Q: What does DFT-HSE06 give for a complex of a Zn-on-Al substitution and a Ga-on-Al substitution in 2H-aluminium nitride (charge +1, spin 1, about Cs symmetry, nucleus: Al with 4 N at 1.87 to 1.91 Å, 1.91 Å from the atom with the most spin, mean of 2 alike) (remark: the isotropic part lacks core polarization)?
A: The ²⁷Al principal hyperfine constant Aii (smallest in magnitude) is -10.4 MHz, the intermediate-magnitude principal component of A(²⁷Al) is -12.1 MHz and the aluminum-27 A-tensor principal value with the largest magnitude is -12.3 MHz.